CdHg2S5Zn2 (C2221) was studied in DFT-PBEsol, where its ΔE_f equals -0.51 eV/atom.

Within MS-B86bl, Pb3BeS4 (P4/mmm) is found to have a ΔE_f of -0.29 eV/atom.

Within DFT-HSE06, Ir5MoRuW (Pmm2) (remark: doubtful: it includes the strain energy of another functional's geometry) is found to have a ΔE_f of -0.34 eV/atom.

AgAu3O4 (P1) was studied in DFT-r2SCAN (remark: doubtful), where its ΔE_f equals -0.16 eV/atom.

Within PET-OMat-S (machine-learned potential), AsGeLu4Se2 (P2/m) is found to have a ΔE_f of -1.47 eV/atom.

Within DFT-r2SCAN, F6ReSr (R-3) (remark: doubtful: it includes the strain energy of another functional's geometry) is found to have a ΔE_f of -3.06 eV/atom.

C6H12Te2 (P-1) was studied in rVV10, where its ΔE_f equals -0.04 eV/atom.

CdPb3S4 (Amm2) was studied in DFT-HSE06 (remark: doubtful: it includes the strain energy of another functional's geometry), where its ΔE_f equals -0.49 eV/atom.

Within DFT-r2SCAN, Fe2MgPd9 (I4/mmm) (I4/mmm atomic arrangement with 67% mixed pairs) is found to have a ΔE_f of -0.26 eV/atom.

Within MACE-MPA-0 (machine-learned potential), FeIrMgSn (F-43m) is found to have a ΔE_f of -0.09 eV/atom.

In6NP4As (P3m1) was studied in DFT-r2SCAN, where its ΔE_f equals -0.22 eV/atom.

Within DFT-PBEsol, Al6As7B (R3m) is found to have a ΔE_f of -0.27 eV/atom.